Calculated properties

Ru2SnP in Pmmn, No. 59 / r2SCAN / interband contribution to ε2 at 0.5 eV: 52 / interband contribution to ε2 at 0.75 eV: 46 / interband contribution to ε2 at 1 eV: 24 / interband contribution to ε2 at 1.25 eV: 18 / interband contribution to ε2 at 1.5 eV: 17 / interband contribution to ε2 at 2 eV: 14
Cs3NpF7 in Cm / r²SCAN+U / formation energy: -3.5 eV atom⁻¹